mixed Cl/F-terminated Si(100)-(2×1), made from the one-Cl-per-dimer-atom surface by replacing 5.1 Cl per nm² with F, removal of one surface atom as SiF4(g), 1.18 nm² slab cell; RPBE//r2SCAN+rVV10 (remark: not checked against measurements; an upper bound); lowest-energy removal cost among the sites examined, any ligands taken off the surface 3.36 eV
initially bare Cu(111), after adsorbing 6.1 O per nm², removal of one surface atom as Cu(g), 0.66 nm² cell; RPBE//r2SCAN+rVV10 (remark: not checked against measurements; an upper bound); lowest-energy removal cost among the sites examined, any ligands taken off the surface 3.42 eV